Computed values

DFT-PBEsol predicts that RuTlCsBr₆ in F4̄3m has a magnetic moment of 0.22 μB per atom. hybrid DFT (HSE06) predicts that CrV2CN2 in Fmmm (+0.5% biaxial strain in the (001) plane) has a magnetic moment of 0.16 μB per atom. DFT-PBEsol predicts that IrCe₂Ge in P2₁/m has a magnetic moment of 0.12 μB per atom. DFT-PBEsol predicts that VTa₂HfO₈ in C222 has a magnetic moment of 0.21 μB per atom. HSEsol gives Fe9Co2Ni in P4/mmm a magnetic moment of 2.48 μB per atom. Hartree-Fock gives WMn₃O₆ in R3̄ (-1% strain applied along the [112̄0] axis) (remark: not the ground state) a magnetic moment of 1.50 μB per atom. TM gives LaMnNP in P4/nmm (spins alternating (110) planes) a magnetic moment of 0.00 μB per atom. HSE06+D3(BJ) gives VTiHfSe₆ in Cm (-3% strain applied along the [010] axis) a magnetic moment of 0.17 μB per atom.